At the rev-vdW-DF2 level, COSe (space group R3m) (cell parameters taken from COS) shows a calculated minimum direct band gap of 3.704 eV.
At the PBEsol level, Ge2Nb3SiV3 (space group P-62m) (20 GPa) shows an atomic volume of 13.6 Å³ per atom.
At the r²SCAN+rVV10 level, Au3TaTe4 (space group P-42m) shows a density of electronic states g(E) within roughly 0.2 eV on either side of the Fermi level of 0.085 states/eV per atom.
According to r²SCAN+SOC, F6MoRa (space group R-3m) has a net spin moment of 0.25 Bohr magnetons per atom.
According to LDA, Br2Cr2OS (space group Pmmn) (1.5 GPa) has a net spin moment of 1.00 Bohr magnetons per atom.
According to PBEsol+DMFT, ordered TiP0.5Sb0.5 (space group P63/mmc) (-2% strain applied along the [11-20] axis) has a largest local d moment surviving at long times in the paramagnet of 0.072 μB, a maximum equal-time d-shell moment of 1.631 μB and a ratio of the quasiparticle effective mass to the band mass of 1.170.
At the r2SCAN level, ordered Sc0.6In0.4N (space group Immm) ((100) in-plane biaxial strain of -1.5%) shows an a of 3.257 angstrom, a lattice constant b of 4.512 angstrom, a lattice parameter c of 15.84 angstrom, a theoretical density of 6.202 g/cm³, a nearest-neighbor distance averaged over all atoms of 2.235 angstrom and a shortest bond length from Sc to its first coordination sphere of 2.202 angstrom.
At the r²SCAN+D3(BJ) level, As2S2Se (space group R-3m) (cell parameters taken from Sc2S2Se) shows a directional harmonic mean hole mass ⟨1/m_h*⟩⁻¹ of 0.581 m0, a VRH shear modulus G of 22.67 GPa, an E_Hill of 54.19 GPa, an elastic modulus C11 of 97.40 GPa and an elastic modulus C12 of 27.09 GPa.
At the HSE06 level, Co3Ni3Ru2 (space group Pmmm) shows a density of electronic states g(E) within roughly 0.2 eV on either side of the Fermi level of 0.292 states/eV per atom, a spin polarisation near the Fermi level of -30.11 % and a maximum atom-resolved spin moment of 2.226 μB.
According to PBEsol+SOC, Al5RuSc (space group P4/mmm) has a density of electronic states g(E) within roughly 0.2 eV on either side of the Fermi level of 0.375 states/eV per atom.
At the PBEsol level, Au2CoNb (space group P4/mmm) (cell parameters taken from NbIr2Co) shows a nearest-neighbor distance averaged over all atoms of 2.679 angstrom and an average Au-site bond length (12 nearest neighbors) of 2.686 angstrom.
At the SevenNet-l3i5 (machine-learned potential) level, BrCsO6Pd (space group P312) (cell parameters taken from CsPdO6I) shows an elastic modulus C44 of 6.86 GPa, a Poisson's ratio ν_H in the Hill approximation of 0.307, a longitudinal wave speed c_L in a polycrystal of 3.691 km s⁻¹, a S-wave velocity of the polycrystalline material of 1.949 km s⁻¹ and an elastic-constant Debye temperature T_D of 245.5 K.
According to PET-OMat-S (machine-learned potential), NbSi6V2 (space group C222) has an atomic volume of 13.5 Å³ per atom.
According to SevenNet-l3i5 (machine-learned potential), CoFeSc (space group Imma) has a lowest optical phonon frequency at Γ (imaginary shown as negative) of 102.0 cm⁻¹.
According to r2SCAN, LaO6Rh2 (space group P-31m) ((10-10) in-plane biaxial strain of -2.4%) has a density of electronic states g(E) within roughly 0.2 eV on either side of the Fermi level of 0.300 states/eV per atom, a spin polarisation near the Fermi level of -66.81 %, a maximum atom-resolved spin moment of 0.809 μB, an energy relative to the unstrained structure of 8.722 meV/atom and a mean in-plane stress (negative in compression) of -4.116 GPa.
At the r²SCAN+rVV10 level, ordered Sn0.625Ge0.375O (space group P4mm) (ordered P4mm structure with 33% unlike-atom pairs) shows a calculated band gap E_g of 0.30 eV.
At the HISS level, Ag2CoGeSe4 (space group Pmn21) (spiral order, spins rotating in 90° steps) shows a maximum atom-resolved spin moment of 2.460 μB.
At the HSE06 level, Pb3SSeTe (space group Imm2) shows a calculated minimum direct band gap of 0.776 eV.
At the r2SCAN level, NiPtAgCuTi4 (space group Pmm2) shows an atomic volume of 15.1 Å³ per atom.
According to HSE06, AlB2ErO6 (space group R-3) has a calculated band gap E_g of 6.15 eV.
At the vdW-DF-C09 level, ordered Sn0.5Ge0.5S0.5Te0.5 (space group Pm) (-3% strain applied along the [010] axis) (remark: doubtful: the gap is so narrow that the bands may be inverted) shows an electron band mass of 0.28 m0.
According to PET-MAD-S 1.6 (machine-learned potential), K3Ca2F7 (space group I4/mmm) has an elastic modulus C44 of 16.76 GPa, a Poisson's ratio ν_H in the Hill approximation of 0.273, a longitudinal wave speed c_L in a polycrystal of 5.585 km s⁻¹, a S-wave velocity of the polycrystalline material of 3.120 km s⁻¹ and an elastic-constant Debye temperature T_D of 396.1 K.
According to OFR2, TaPt3 (space group Pmmn) (on the lattice of TaAu3) has a density of electronic states g(E) within roughly 0.4 eV on either side of the Fermi level of 0.614 states/eV per atom.
According to MACE-MPA-0+D3(BJ) (machine-learned potential), neptunyl fluoride (NpO2F2) (space group R-3m) (+2% strain applied along the [11-20] axis) (remark: without LO-TO splitting) has a maximum zone-center phonon frequency (no LO-TO splitting) of 933 cm⁻¹.